According to r2SCAN, Mg6 O8 Si1 (Fm-3m) has a minimum optical phonon frequency ω_min at the Γ point (imaginary modes negative) of 221.0 1/cm, an orientation-averaged phonon thermal conductivity at 300 K of 17.21 W m⁻¹ K⁻¹ and an average lattice thermal conductivity of the isotopically pure crystal at 300 K of 17.80 W m⁻¹ K⁻¹.
According to PBEsol, Au1 Li1 Nb1 (Cmme) (at 9 GPa) has a minimum optical phonon frequency ω_min at the Γ point (imaginary modes negative) of 52.19 1/cm.
At the EAM (force field) level, Co1 Pb1 Ti2 (F-43m) shows a minimum optical phonon frequency ω_min at the Γ point (imaginary modes negative) of 117.0 1/cm.
At the r2SCAN level, Ag2 Au1 Cl6 K3 (C2/m) shows a minimum optical phonon frequency ω_min at the Γ point (imaginary modes negative) of 11.91 1/cm.